Computed values

- Y on Ta's site in amorphous Ta40W35Si25, mean over sites: RPBE on r2SCAN geometries (remark: not checked against measurements; a learned potential made the glass; only 1 site gave a value; sites were chosen for an easy hop of the host's atom) E_bind to an adjacent Ta vacancy (> 0 for attraction) 1.00 eV, vacancy exchange barrier with a neighboring Ta vacancy 0.23 eV, Ea(vacancy hop) − Ea(Ta self-hop), from barrier difference minus vacancy binding -2.02 eV
- B on Ta's site in amorphous Ta75Si25, mean over sites: r2SCAN meta-GGA (remark: not checked against measurements; a learned potential made the glass; some hops differ from the host atom's; sites were chosen for an easy hop of the host's atom) E_bind to an adjacent Ta vacancy (> 0 for attraction) 0.00 eV, Ea(vacancy hop) − Ea(Ta self-hop), from barrier difference minus vacancy binding 0.64 eV
- Pt on Ta's site in amorphous Ta50Si20N30, mean over sites: r2SCAN meta-GGA (remark: not checked against measurements; a learned potential made the glass; sites were chosen for an easy hop of the host's atom) E_bind to an adjacent Ta vacancy (> 0 for attraction) 0.25 eV
- Au on Ta's site in amorphous Ir45Ta55, mean over sites: PBEsol on r2SCAN geometries (remark: not checked against measurements; a learned potential made the glass; only 1 site gave a value; sites were chosen for an easy hop of the host's atom) E_bind to an adjacent Ta vacancy (> 0 for attraction) -0.05 eV, vacancy exchange barrier with a neighboring Ta vacancy 0.07 eV
- Nb_Ta in a-Ta75Si25, mean over sites: PBEsol on r2SCAN geometries (remark: not checked against measurements; a learned potential made the glass; sites were chosen for an easy hop of the host's atom) E_bind to an adjacent Ta vacancy (> 0 for attraction) 0.04 eV, vacancy exchange barrier with a neighboring Ta vacancy 0.46 eV, Ea(vacancy hop) − Ea(Ta self-hop), from barrier difference minus vacancy binding -0.12 eV
- P_Ta in a-Ta50N32O18, mean over sites: r2SCAN meta-GGA (remark: not checked against measurements; a learned potential made the glass; some hops differ from the host atom's; sites were chosen for an easy hop of the host's atom) E_bind to an adjacent Ta vacancy (> 0 for attraction) -0.29 eV